DFT results

We ran PBEsol on a (001) film of BaIr4In6 (about 10 Å thick (on the ordered crystal's own axes), with Al for the outermost In) and found that its mean distance to the nearest neighbour is 2.574 Å, its height between the outermost atoms is 8.228 Å and its distance from a replaced site to the nearest atom of the rest of the film is 2.445 Å.
When trigonal ordered Rb0.5K2.5P (P3m1) is calculated with vdW-DF-cx (remark: doubtful: the gap is so narrow that the bands may be inverted), the hole mass (harmonic mean over directions) is 1.611 m_e.
When a Ti_Zr center in rhombohedral Mg2ZrNi9 (R-3m) (1 in 4) is calculated with vdW-DF2 (remark: doubtful), the spin polarisation near the Fermi level is -0.45 %, the net spin moment of the cell is 0.245 μB and the largest spin moment on one atom is 0.008 μB.
We ran SOGGA on cubic HfRuFeGa (F-43m) and found that its density of states within about 0.2 eV of the Fermi level is 1.004 states/eV per atom, its mean Fermi velocity is 2.155 10⁵ m/s, its spin polarisation near the Fermi level is -76.91 % and its largest spin moment on one atom is 0.852 μB.
We ran LDA on a neutral V_Li center in hexagonal LiBaP (P-6m2) (54-atom cell) (remark: doubtful) and found that its net spin moment of the cell is 0.161 μB and its largest spin moment on one atom is 0.029 μB.
We ran PET-OMat-S+D3(BJ) (machine-learned potential) on monoclinic ordered BaPdSe1.5S0.5 (Pm) and found that its shear modulus (Hill average) is 18.06 GPa, its Young's modulus (Hill average) is 47.15 GPa, its highest zone-centre vibration of the computed cell is 296.0 cm⁻¹, its energy of mixing from BaPdS2 and BaPdSe2 in the Cmcm structure is 5.113 meV/atom, its Poisson's ratio (Hill average) is 0.305 and its longitudinal speed of sound in a polycrystal is 3.336 km/s.
When the orthorhombic Sc6Zn5Sn (010) surface (Cmmm) (14.2 Å film) is calculated with r2SCAN, the density of states within about 0.2 eV of the Fermi level is 0.969 states/eV per atom.
We ran HISS on tetragonal YSc4Pd5 (P4/mmm) and found that its theoretical band gap is 0.0 eV.